Simulation summary

Task: estimate the PBEsol result for TaMnB4 (R3m).
Answer: ΔH_f -0.48 eV atom⁻¹

Q: What does MACE-MPA-0 (machine-learned potential) give for Ca2GeO4 (Pbam)?
A: The ΔH_f is -2.60 eV atom⁻¹.

Task: estimate the PBE result for BaCaRu2O6 (Imm2).
Answer: ΔH_f -1.75 eV atom⁻¹

Task: estimate the PBE result for MgCd5S6 (Cm).
Answer: ΔH_f -0.79 eV atom⁻¹

Task: estimate the LDA result for AgC6 (P6/mmm) (remark: doubtful: it relaxed to a cell whose proportions differ from the given one's by over 8%).
Answer: ΔH_f 0.38 eV atom⁻¹

Q: What does rev-vdW-DF2 give for ReMo3Se8 (Imm2)?
A: The ΔH_f is -0.54 eV atom⁻¹.

Task: estimate the PBEsol result for YSc2GaN4 (C2/m).
Answer: ΔH_f -1.44 eV atom⁻¹

Q: What does PBEsol give for HfZr3Se8 (I-42m)?
A: The ΔH_f is -1.09 eV atom⁻¹.

Q: What does PBEsol give for Sr3HfMn2O9 (P4/mmm) (remark: not the ground state)?
A: The ΔH_f is -2.70 eV atom⁻¹.

Q: What does SevenNet-0 (machine-learned potential) give for Mg2CdZnO4 (P3m1) (P3m1 ordering, 10% unlike pairs)?
A: The ΔH_f is -1.92 eV atom⁻¹.

Q: What does PBE give for Cr5NiTe6 (P-3m1)?
A: The ΔH_f is -0.05 eV atom⁻¹.

Task: estimate the SevenNet-0 (machine-learned potential) result for Mg2ScNbO6 (P4/mmm).
Answer: ΔH_f -2.38 eV atom⁻¹